DFT results

When Al2Sb2Sr (space group R-3m) is calculated with DFT (LDA) (remark: doubtful: it includes the strain energy of another functional's geometry), the energy of formation is -0.46 eV per atom.
When O2PtSc2 (space group I4/mmm) is calculated with MS2 (remark: doubtful: it includes the strain energy of another functional's geometry), the energy of formation is -2.55 eV per atom.